1. adsorbed POF3 on Ru(0001): rev-vdW-DF2 (remark: some starts fell apart, so it may be short-lived) ΔE_ZPE,ads -0.04 eV, total net Bader charge summed over the adsorbate atoms -0.83 e, ΔWF on adsorption, 1.02 nm² per adsorbate 0.64 eV, ω_max of the adsorbate (harmonic) 826 cm⁻¹
2. Σ3 (111)[1-10] symmetric tilt grain boundary in bcc W, extension normal to the interface at 0 K, in-plane cell vectors frozen, 30-site bicrystal, minimum width 4.5 Å, interfaces 14 Å apart, 520 eV kinetic energy cutoff, strain relative to the solute-free bicrystal length, tensile stress positive: DFT-PBEsol σ_nn(ε = 18%) 43.3 GPa, σ_nn(ε = 21%) 45.9 GPa, σ_nn(ε = 22.5%) 46.8 GPa, σ_nn(ε = 23.25%) 47.1 GPa
3. clean Cu(111) surface, reaction [C2H5O]* + Hf(MeCp)2Me(OMe) → Me* + [C2H5O]Hf(MeCp)2(OMe) (Hf(MeCp)2Me(OMe) = methoxo(methyl)bis(methylcyclopentadienyl)hafnium) at a full inhibitor layer of ethanol (bound by EtOH → C2H5O* + ½ H2; 4.7 per nm²), less one molecule per cell,, cell footprint 1.48 nm², gas pressure set to 10 Pa: transition-state theory on r2SCAN+rVV10 (remark: not checked against measurements; a higher saddle may lie on the way; an unconfirmed saddle; with estimated vibrations) activation energy for reaction out of the adsorbed state from the Arrhenius equation at 250 °C 1.01 eV, log₁₀ of the Arrhenius prefactor for the surface reaction starting from the adsorbed state, in s⁻¹, at 250 °C 11.6, log10 of the first-order rate constant for reaction of the adsorbed species, in s⁻¹, at 250 °C 1.8, log10 of the reverse rate constant in s⁻¹ at 250 °C -2.3, lg of the reactive collision probability at the surface at 250 °C -8.9
4. gas-phase reaction Ni(Me-amd)2 → Ni(Me-amd)(CH3) + CH3NCNCH3, Me-amd: N,N'-dimethylacetamidinate: CCSD(T)//PBE0-D3(BJ) (remark: not checked against measurements; the program warned about an electronic state; a ground state's spin is unsure) reaction enthalpy at 298 K 271.8 kJ mol⁻¹